Computed values

According to rev-vdW-DF2, BiCuSeCl$_2$ [Cmcm] ((001) in-plane biaxial strain of +2.4%) has a strain energy per atom of 3.035 meV/atom.
According to PBE+D2, γ-silicon nitride [Fd$\bar{3}$m] (remark: doubtful: it includes the strain energy of another functional's geometry) has an energy per atom referenced to the P31c structure of 91.93 meV/atom.
According to PBEsol, Cd2ZnS3 [C2] (-1% biaxial strain in the (001) plane) has a mean atomic volume of 22.5 A^3/atom.
At the r2SCAN level, B11 AgZr [P4/nmm] (under biaxial strain of -1.5% in the (100) plane, other dimensions fixed) shows an avg. NN distance r$_{NN}$ of 2.880 Å, a shortest bond length from Zr to its first coordination sphere of 2.909 Å and a longest Zr bond length in the first coordination shell of 3.481 Å.